Calculated properties

LiF(100), ligand transfer F* + CF3COOH → CF3COO* + HF, which hands CF3COO to a top Li atom (originally bonded to 5 F), 1.18 nm² cell by rev-vdW-DF2//r²SCAN+rVV10 (remark: r2SCAN+rVV10 missed its lab check on barriers; a lower path may exist; no saddle was found; the barrier may be largely the molecule's release from another site; the ligand ends on another atom) -> E(TS) − E(adsorbed state) 0.95 eV
α-cristobalite SiO2(101) with 4.9 single silanols per nm², reaction O-SiHMe(OEt)* + O3 → O-SiMe(OEt)(OOOH)* (oxidant's insertion; following O-H* + SiHMe(OEt)2 → O-SiHMe(OEt)* + EtOH; the grafted Si is bonded to one O of the surface), 1.63 nm² cell by r²SCAN+rVV10 (remark: not checked against measurements; one determinant describes ozone poorly) -> barrier height referenced to the adsorbed state 0.28 eV, transition state energy with respect to the isolated reactants -0.05 eV, activation energy for the back reaction 3.83 eV, overall kinetic barrier (largest cumulative energy climb between any state and a later one) 0.28 eV
β-Si3N4(0001) with 6.0 NH2 and 6.0 NH per nm², reaction N-H* + Al(iBu)3 → N-Al(iBu)2* + isobutane (first ligand exchange), 1.50 nm² cell by HSE06-D3(BJ)//r²SCAN+rVV10 (remark: r2SCAN+rVV10 missed its lab check on barriers) -> E_act (adsorbed reactants → TS) 1.33 eV, ETS relative to the separated reactants -0.53 eV, ΔE‡_rev (adsorbed products → TS) 1.43 eV, largest energy rise from any state to any later state along the reaction coordinate, including product desorption 1.33 eV
H-covered Si(110) with one adatom bound to each topmost Si, etch step (*Si)(*SiH)Si(OH)2 + HF(g) → (*SiH)SiF(OH)2 + *SiH (HF breaking the Si-Si back bond; once the site has reacted with 1 H2O), 1.25 nm² slab model by r²SCAN+rVV10 (remark: this method missed its lab check on barriers) -> E_act (adsorbed reactants → TS) 1.54 eV, barrier height relative to the separated reactants 0.97 eV, energy barrier for the reverse reaction 3.04 eV
(111) facet of SrF2, ligand transfer F* + Hacac → acac* + HF, which hands acac to a top Sr atom (originally bonded to 7 F), A = 1.29 nm² per surface cell by HSE06-D3(BJ)//r²SCAN+rVV10 (remark: r2SCAN+rVV10 missed its lab check on barriers; a lower path may exist; the saddle may be that of another motion) -> E(TS) − E(adsorbed state) 0.95 eV, TS energy relative to separated reactants 0.02 eV, barrier for the reverse step, starting from the adsorbed products 0.13 eV, maximum energy climb along the path through desorption, from any state to a later one 1.25 eV
H-passivated Ge(100)-(2×1), each dimer atom bonded to one H, reaction Ge-H* + SiH(NMe2)3 → Ge-NMe2* + SiH2(NMe2)2 (ligand's swap with surface hydrogen), lateral cell area of 1.28 nm² by ωB97M-V//r²SCAN+rVV10 (remark: not checked against measurements; a lower path may exist) -> barrier height referenced to the adsorbed state 1.40 eV, transition state energy with respect to the isolated reactants 0.72 eV, ΔE‡_rev (adsorbed products) 0.67 eV, overall barrier height, largest energy difference between any state and a later, higher one, counting desorption 1.40 eV
Ta(110) with a terrace F coverage of 0.8 nm⁻², etch step *TaF4 + *F → TaF5(g) (the Ta is an adatom, and takes F from the terrace), A = 1.23 nm² per surface cell by rev-vdW-DF2//r²SCAN+rVV10 (remark: not checked against measurements; a higher saddle may lie on the way; other bonds change too) -> Ea 1.17 eV, barrier for the reverse step, starting from the adsorbed products 0.84 eV, maximum energy climb along the path through desorption, from any state to a later one 2.85 eV
otherwise clean (11-20)-oriented InN surface, reaction OH* → O* + H* (decomposition of an adsorbed fragment; the group's H moves to a surface N atom that is three or more bonds from its site, and its O atom bonds to a surface In atom that is two bonds from its site) at two bonded surface atoms (In-OH and N-H), lateral cell area of 1.40 nm² by ωB97M-V//r²SCAN+rVV10 (remark: r2SCAN+rVV10 missed its lab check on barriers; the reference surface relaxed to a lower form) -> Ea 0.98 eV, activation energy for the back reaction 0.33 eV
otherwise clean InAs(111)B-2×2, reaction C2H5* → H* + C2H4(g) (β-hydride elimination; the group's β H atom goes to a surface As atom that is bonded to its site) at two atoms of one trimer (As-C2H5 and bare As), 1.92 nm² cell by r²SCAN+rVV10 (remark: not checked against measurements; a higher saddle may lie on the way; other bonds change too; the forward barrier counts from a state in which a bond has already changed; the saddle covers only part of the step; the surface rearranged as it relaxed) -> barrier height with respect to the start of the path 1.76 eV, ΔE‡_rev (adsorbed products) 0.57 eV
hydroxylated α-Al2O3(0001), with 15.3 bridging OH per nm², reaction O-H* + (O)2Zr(C5H5)(NMe2)* → (O)3Zr(C5H5)* + HNMe2 (later ligand exchange; following O-H* + ZrCp(NMe2)3 → O-Zr(C5H5)(NMe2)2* + HNMe2 and then O-H* + O-Zr(C5H5)(NMe2)2* → (O)2Zr(C5H5)(NMe2)* + HNMe2; the grafted Zr is bonded to three O of the surface), 1.37 nm² cell by HSE06-D3(BJ)//r²SCAN+rVV10 (remark: r2SCAN+rVV10 missed its lab check on barriers; a higher saddle may lie on the way; the proton has already passed before the step; the saddle may be that of another motion; the starting fragment isn't quite the equation's) -> Ea 0.72 eV, ΔE‡_rev (adsorbed products → TS) 0.10 eV, largest energy rise from any state to any later state along the reaction coordinate, including product desorption 1.08 eV
amorphous Al3O3N network, reaction Al-O + NH3 → Al-NH2 + H-O of one molecule with one Al-O bond, one representative 1.77 Å bond, attacked Al coordinated by 3 O and 1 N, leaving O by 3 Al at 112° and 114° to that bond by rev-vdW-DF2 on r²SCAN+rVV10 geometries (remark: barely checked against measurements; a learned potential made the glass; other bonds change too; probably about 0.2 eV too low, to judge by coupled cluster on molecules; the search is unsure in glasses with a metal; includes the molecule's move from another atom, where it may react more easily; the attacked bond doesn't fully break; a higher saddle may lie on the way) -> activation energy Ea from the lowest-energy pre-reaction state at the bond 2.43 eV
amorphous InGaZnO4 network, reaction In-O + NH3 → In-NH2 + H-O of one molecule with one In-O bond, a single representative In–O bond, 2.13 Å, whose attacked In has 5 O nearest neighbours and whose leaving O has 1 Ga, 2 Zn and 1 In at angles of 110°, 114° and 116° to it by r²SCAN+rVV10 (remark: barely checked against measurements; a learned potential made the glass; other bonds change too; probably about 0.2 eV too low, to judge by coupled cluster on molecules; the search is unsure in glasses with a metal; includes the molecule's move from another atom, where it may react more easily) -> activation energy Ea from the lowest-energy pre-reaction state at the bond 2.06 eV
CuCl(110), ligand transfer Cl* + Htfac → tfac* + HCl (tfac = trifluoroacetylacetonate), which hands tfac to a top Cu atom (originally bonded to 3 Cl), 1.60 nm² cell by HSE06-D3(BJ)//r²SCAN+rVV10 (remark: r2SCAN+rVV10 missed its lab check on barriers; no saddle was found; the whole slab distorted, so it may not be the real surface) -> E(TS) − E(adsorbed state) 2.41 eV
α-AlF3(11-20), ligand transfer F* + SiHCl(CH3)2 → Cl* + SiHF(CH3)2, which hands Cl to a top Al atom (originally bonded to 5 F), 1.39 nm² cell by HSE06-D3(BJ)//r²SCAN+rVV10 (remark: r2SCAN+rVV10 missed its lab check on barriers; a lower path may exist) -> E(TS) − E(adsorbed state) 0.83 eV, TS energy relative to separated reactants -0.19 eV, barrier for the reverse step, starting from the adsorbed products 0.48 eV
(100) facet of HfF4, ligand transfer F* + AlH(CH3)2 → H* + AlF(CH3)2, which hands H to a top Hf atom (originally bonded to 6 F), A = 1.52 nm² per surface cell by rev-vdW-DF2//r²SCAN+rVV10 (remark: r2SCAN+rVV10 missed its lab check on barriers; a higher saddle may lie on the way; a lower path may exist) -> E(TS) − E(adsorbed state) 0.54 eV, TS energy relative to separated reactants -1.03 eV, barrier for the reverse step, starting from the adsorbed products 0.25 eV, maximum energy climb along the path through desorption, from any state to a later one 2.03 eV
hydroxylated monoclinic HfO2(-111), with 2.3 terminal OH and 2.3 bridging OH per nm², reaction O-H* + O-SiH(NMe2)2* → (O)2SiH(NMe2)* + HNMe2 (later ligand exchange; following O-H* + SiH(NMe2)3 → O-SiH(NMe2)2* + HNMe2; the grafted Si is bonded to one O of the surface), 1.31 nm² cell by rev-vdW-DF2//r²SCAN+rVV10 (remark: r2SCAN+rVV10 missed its lab check on barriers; a higher saddle may lie on the way; other bonds change too) -> Ea 0.93 eV